At the harmonic transition-state theory on r²SCAN+rVV10//rev-vdW-DF2 level, the reaction CoH(PF3)4* → CoH(PF3)3* + PF3* on Co/Si-terminated CoSi(100) precovered with 6.4 Cl per nm² (1.56 nm² cell) (remark: the same calculation in rev-vdW-DF2 missed its lab check on clean surfaces' barriers; the energy of spin polarization is rev-vdW-DF2's; the slab's lower magnetic state isn't used; may be too fast, as any rise to the separated fragments isn't counted) shows a base-10 logarithm of the forward reaction rate constant in s⁻¹ at 200 °C of -2.5, a base-10 logarithm of the forward reaction rate constant in s⁻¹ at 300 °C of 0.2, a base-10 logarithm of the forward reaction rate constant in s⁻¹ at 400 °C of 2.1 and a log10 of the unblocked reaction probability per gas-surface encounter at 300 °C (no blocking by the layer) of -12.8.

According to harmonic transition-state theory on rev-vdW-DF2, *OH → *H + *O on Ir(211), O precoverage 9.1 atoms/nm² (periodic surface cell of 1.09 square nanometres) (remark: this method missed its lab check on clean surfaces' barriers; the layer rearranges into a higher form than its reference, and a lower one may exist; the layer has a lower arrangement that the search missed; the search may have missed a lower arrangement of the layer) has a base-10 logarithm of the forward reaction rate constant in s⁻¹ at 200 °C of 1.2, a base-10 logarithm of the forward reaction rate constant in s⁻¹ at 300 °C of 3.2 and a base-10 logarithm of the forward reaction rate constant in s⁻¹ at 400 °C of 4.7.

According to harmonic transition-state theory on RPBE//rev-vdW-DF2, the reaction Al(CH3)3* → Al(CH3)2* + CH3* on Rh(211) precovered with 1.7 hfac per nm² (1.78 nm² cell, hfac: hexafluoroacetylacetonate) (remark: the layer rearranges into a higher form than its reference, and a lower one may exist; an adsorbed state may be short-lived; it may split as it lands; the layer has a lower arrangement that the search missed; the search may have missed a lower arrangement of the layer; may be too fast, as any rise to the separated fragments isn't counted; the reactant is unbound in this method, so this means little) has a base-10 logarithm of the forward reaction rate constant in s⁻¹ at 200 °C of 8.7, a base-10 logarithm of the forward reaction rate constant in s⁻¹ at 300 °C of 9.5 and a base-10 logarithm of the forward reaction rate constant in s⁻¹ at 400 °C of 10.1.

According to harmonic transition-state theory on r²SCAN+rVV10//rev-vdW-DF2, the reaction Ni(CO)4* → Ni(CO)3* + CO* on Al-terminated Ni2Al3(10-11) (remark: the same calculation in rev-vdW-DF2 missed its lab check on barriers) has a base-10 logarithm of the forward reaction rate constant in s⁻¹ at 200 °C of 10.3, a base-10 logarithm of the forward reaction rate constant in s⁻¹ at 300 °C of 10.7, a base-10 logarithm of the forward reaction rate constant in s⁻¹ at 400 °C of 10.9 and a log10 of the reactive sticking coefficient at 300 °C of 0.0.

According to harmonic transition-state theory on optB88-vdW//rev-vdW-DF2, the dissociation of adsorbed CH3CH2I into adsorbed CH2CH2I and H on Mo(110) with 1.7 preadsorbed ethylbenzene molecules per nm² (1.75 nm² cell, PhEt: ethylbenzene) (remark: the same calculation in rev-vdW-DF2 missed its lab check on clean surfaces' barriers; the layer rearranges into a higher form than its reference, and a lower one may exist; the search may have missed a lower arrangement of the layer; the saddle is mainly another motion than the bond's breaking; may be too fast, as any rise to the separated fragments isn't counted; a reactant or product has no intact minimum; further bonds break past the saddle) has a base-10 logarithm of the forward reaction rate constant in s⁻¹ at 200 °C of 10.1, a base-10 logarithm of the forward reaction rate constant in s⁻¹ at 300 °C of 10.5 and a base-10 logarithm of the forward reaction rate constant in s⁻¹ at 400 °C of 10.8.

At the harmonic transition-state theory on RPBE//rev-vdW-DF2 level, the reaction CH3CNCH2* → CH3CN* + CH2* on Ni/Si-terminated NiSi(010) (axes b < a < c) shows a base-10 logarithm of the forward reaction rate constant in s⁻¹ at 200 °C of 4.1, a base-10 logarithm of the forward reaction rate constant in s⁻¹ at 300 °C of 5.9, a base-10 logarithm of the forward reaction rate constant in s⁻¹ at 400 °C of 7.2 and a 300 °C reverse rate constant per site at unit coverages, log10(k/s⁻¹) of -1.5.

According to harmonic transition-state theory on r²SCAN+rVV10//rev-vdW-DF2, the reaction SiI3CH3* → CH3* + SiI3* on Si/Ti-terminated C54-TiSi2(131) (axes a < b < c) (remark: the same calculation in rev-vdW-DF2 missed its lab check on barriers; an adsorbate has partly split; it probably has a faster way to split; only an estimate, as no saddle converged) has a base-10 logarithm of the forward reaction rate constant in s⁻¹ at 200 °C of 5.5, a base-10 logarithm of the forward reaction rate constant in s⁻¹ at 300 °C of 6.7 and a base-10 logarithm of the forward reaction rate constant in s⁻¹ at 400 °C of 7.6.

At the harmonic transition-state theory on rev-vdW-DF2 level, the reaction Al(C2H5)2(hfac)* → Al(C2H5)2* + hfac* on Al/Cu-terminated θ-CuAl2(101) (hfac: hexafluoroacetylacetonate) (remark: this method missed its lab check on barriers; the path may rise further; only an estimate, as no saddle converged) shows a base-10 logarithm of the forward reaction rate constant in s⁻¹ at 200 °C of 3.5, a base-10 logarithm of the forward reaction rate constant in s⁻¹ at 300 °C of 5.2, a base-10 logarithm of the forward reaction rate constant in s⁻¹ at 400 °C of 6.4 and a log10 of the reactive sticking coefficient at 300 °C of -0.1.

According to harmonic transition-state theory on r²SCAN+rVV10//rev-vdW-DF2, the reaction cyclo[CH(SiH2)CHCHCHCH]* → (Cp)* + SiH2* on Si-terminated Mo5Si3(110) (remark: the same calculation in rev-vdW-DF2 missed its lab check on barriers) has a base-10 logarithm of the forward reaction rate constant in s⁻¹ at 200 °C of 2.8, a base-10 logarithm of the forward reaction rate constant in s⁻¹ at 300 °C of 4.7, a base-10 logarithm of the forward reaction rate constant in s⁻¹ at 400 °C of 6.1 and a 300 °C reverse rate constant per site at unit coverages, log10(k/s⁻¹) of 8.6.

According to harmonic transition-state theory on rev-vdW-DF2, HCOOH* → COOH* + H* on Ru(0001) already carrying 2.0 × 10¹⁴ CH2CHCHCH2/cm² (periodic surface cell of 1.02 square nanometres) (remark: this method missed its lab check on clean surfaces' barriers) has a base-10 logarithm of the forward reaction rate constant in s⁻¹ at 200 °C of 10.7, a base-10 logarithm of the forward reaction rate constant in s⁻¹ at 300 °C of 11.1, a base-10 logarithm of the forward reaction rate constant in s⁻¹ at 400 °C of 11.3 and a 300 °C reverse rate constant per site at unit coverages, log10(k/s⁻¹) of 3.2.

According to harmonic transition-state theory on rev-vdW-DF2, the decomposition of surface-bound CH2C(C)CH2 to surface-bound CH2CC and CH2 on aluminum-terminated NiAl(100) (remark: this method missed its lab check on barriers) has a base-10 logarithm of the forward reaction rate constant in s⁻¹ at 200 °C of -5.3, a base-10 logarithm of the forward reaction rate constant in s⁻¹ at 300 °C of -1.9, a base-10 logarithm of the forward reaction rate constant in s⁻¹ at 400 °C of 0.4 and a 300 °C reverse rate constant per site at unit coverages, log10(k/s⁻¹) of -1.5.

According to harmonic transition-state theory on r²SCAN+rVV10//rev-vdW-DF2, the reaction Al(dmap)I* → Al(dmap)* + I* on Al/Cu-terminated η2-CuAl(001) (axes b < c < a) (dmap: 1-dimethylamino-2-propoxide) (remark: the same calculation in rev-vdW-DF2 missed its lab check on barriers; the saddle has no imaginary mode on a rigid slab) has a base-10 logarithm of the forward reaction rate constant in s⁻¹ at 200 °C of 9.8, a base-10 logarithm of the forward reaction rate constant in s⁻¹ at 300 °C of 10.3 and a base-10 logarithm of the forward reaction rate constant in s⁻¹ at 400 °C of 10.5.

At the harmonic transition-state theory on r²SCAN+rVV10//rev-vdW-DF2 level, the elementary step SiH2I2* → SiHI2* + H* on the EtCp-precovered (3.4 per nm²) Si-terminated CoSi2(111) surface (periodic surface cell of 1.49 square nanometres) (remark: the same calculation in rev-vdW-DF2 missed its lab check on clean surfaces' barriers; the layer has a lower arrangement that the search missed; the barrier may be too low, as DFT didn't follow the whole path) shows a base-10 logarithm of the forward reaction rate constant in s⁻¹ at 200 °C of -6.2, a base-10 logarithm of the forward reaction rate constant in s⁻¹ at 300 °C of -2.9, a base-10 logarithm of the forward reaction rate constant in s⁻¹ at 400 °C of -0.5 and a log10 of the unblocked reaction probability per gas-surface encounter at 300 °C (no blocking by the layer) of -15.9.

At the harmonic transition-state theory on r²SCAN+rVV10//rev-vdW-DF2 level, the reaction MoI* → Mo* + I* on Mo/Si-terminated tetragonal MoSi2(110) (remark: the same calculation in rev-vdW-DF2 missed its lab check on barriers) shows a base-10 logarithm of the forward reaction rate constant in s⁻¹ at 200 °C of 3.6, a base-10 logarithm of the forward reaction rate constant in s⁻¹ at 300 °C of 5.2, a base-10 logarithm of the forward reaction rate constant in s⁻¹ at 400 °C of 6.3 and a 300 °C reverse rate constant per site at unit coverages, log10(k/s⁻¹) of 11.4.

At the harmonic transition-state theory on RPBE//rev-vdW-DF2 level, the reaction SiH2I2* → SiH2I* + I* on Ni-terminated δ-Ni2Si(100) (axes b < a < c) precovered with 5.7 I per nm² (periodic surface cell of 1.05 square nanometres) (remark: an adsorbed state may be short-lived; a lower path, on which other bonds change too, may exist; the reactant is unbound in this method, so this means little) shows a base-10 logarithm of the forward reaction rate constant in s⁻¹ at 200 °C of 1.2, a base-10 logarithm of the forward reaction rate constant in s⁻¹ at 300 °C of 3.2 and a base-10 logarithm of the forward reaction rate constant in s⁻¹ at 400 °C of 4.5.

According to harmonic transition-state theory on r²SCAN+rVV10//rev-vdW-DF2, Al(Me-amd)(CH3)2(a) → Al(CH3)2(a) + Me-amd(a) over RuAl(110) with Al/Ru termination (Me-amd: N,N'-dimethylacetamidinate) (remark: the same calculation in rev-vdW-DF2 missed its lab check on barriers; the slab's lower magnetic state isn't used; further bonds break past the saddle) has a base-10 logarithm of the forward reaction rate constant in s⁻¹ at 200 °C of 10.6, a base-10 logarithm of the forward reaction rate constant in s⁻¹ at 300 °C of 11.0, a base-10 logarithm of the forward reaction rate constant in s⁻¹ at 400 °C of 11.3, a 300 °C reverse rate constant per site at unit coverages, log10(k/s⁻¹) of 8.7 and a log10 of the reactive sticking coefficient at 300 °C of 0.0.